First-principles data

ZnLa2Ca (P4/mmm) (biaxially strained by -0.8% in the (100) plane) was studied in r²SCAN+SOC, where its V/N equals 33.6 Å^3/atom. Within PBEsol, SnCdPAs (I2_12_12_1) (remark: without LO-TO splitting) is found to have a highest Γ-point phonon frequency of 317 cm^-1. Within PBEsol, GaAlNa2Te4 (I-42m) is found to have a me* of 0.24 m_e. SnIrTe4 (C2/m) (+3% uniaxial strain parallel to [001]) was studied in PBEsol, where its V/N equals 27.4 Å^3/atom. MgCdSnS3 (P3m1) (+0.5% biaxial strain in the (11-20) plane) was studied in HSE06, where its V/N equals 21.0 Å^3/atom. Within r²SCAN+D3(BJ), Ga2In2STe3 (P3m1) is found to have a me* of 0.14 m_e. Within r²SCAN, ordered AlP0.5As0.5 (P3m1) (biaxially strained by -2.4% in the (0001) plane) is found to have a ΔE vs. the undeformed cell of 15.55 meV per atom and a mean biaxial stress (tension positive) of -4.944 GPa. CuTaHf (I4mm) was studied in HSE06 (remark: doubtful: it includes the strain energy of another functional's geometry), where its ΔEf equals 0.06 eV/atom. Al2Ge (P6_3/mmc) was studied in HSE06+D3(BJ), where its theoretical Eg equals 0.00 eV. Within PBEsol, SnSc4O8 (C2/m) is found to have a me* of 0.68 m_e. Al5As3Se3 (Pmm2) was studied in PBEsol, where its hole effective mass mh* harmonically averaged over directions equals 0.848 m_e, its Voigt–Reuss–Hill shear modulus equals 26.05 GPa, its VRH-averaged elastic modulus E equals 66.24 GPa, its νH equals 0.272 and its longitudinal sound velocity vl (polycrystalline) equals 4.686 km s⁻¹. Pb2CdSeTe2 (I-4m2) (with the lattice vectors of CdHg2SeTe2) was studied in HSEsol, where its theoretical direct band gap equals 0.696 eV. CaScAu2Ga2 (P-3m1) (at 2 GPa) was studied in HSE06, where its lowest zone-centre optic mode frequency (negative when imaginary) equals 68.21 cm^-1. Sn2RbCsO3 (R-3m) was studied in SevenNet-l3i5 (machine-learned potential), where its c44 equals 8.83 GPa, its νH equals 0.246, its longitudinal sound velocity vl (polycrystalline) equals 3.053 km s⁻¹, its polycrystalline shear wave velocity equals 1.772 km s⁻¹ and its Debye temperature derived from elastic moduli equals 197.2 K. AlCs2H5 (P4/mmm) was studied in LDA, where its hole effective mass mh* harmonically averaged over directions equals 0.919 m_e. Within PET-OMAD-S+D3(BJ) (machine-learned potential), SrO4I2 (Ccce) (remark: without LO-TO splitting) is found to have a highest Γ-point phonon frequency of 705 cm^-1.